Formula, Symmetry, Theory, Reflectance (450 nm) [%], Reflectance (550 nm) [%], Reflectance (633 nm) [%], Reflectance (650 nm) [%]
Ca2ScRh7As3, I-4m2, r²SCAN, 54, 52, 59, 59
YRh2Ge, P63/mmc, r²SCAN, 53, 60, 63, 64
Sc6Al2ON, Fm-3m, r²SCAN, 56, 57, 56, 57
Nb3Cr8Al, R3m, r²SCAN, 62, 64, 64, 64
CaMnPdAs2, I-4m2, r²SCAN, 39, 38, 42, 43
CrCo3, Pmmn, r²SCAN, 66, 68, 66, 65
YPd7Bi2, I4/mmm, r²SCAN, 54, 60, 56, 56
Ba2PtIn, Cm, r²SCAN+rVV10, 31, 47, 52, 54
La4Ag5Sb7, I-42m, r²SCAN+rVV10, 48, 43, 45, 45
LaScIr, Pnma, r²SCAN, 42, 45, 47, 48
Fe3Ni2Pd2, Cmmm, r²SCAN, 61, 63, 63, 64
NiCu2Al3, Cmmm, r²SCAN, 63, 63, 63, 63
Hg2InSe, C2/m, r²SCAN+rVV10, 46, 46, 47, 47
Ba9Ge3N2, P-3m1, r²SCAN, 37, 51, 41, 41
ScNiIn2, I4/mmm, r²SCAN, 55, 57, 61, 61
Sc2AgAl8, P4/mmm, r²SCAN, 62, 60, 54, 53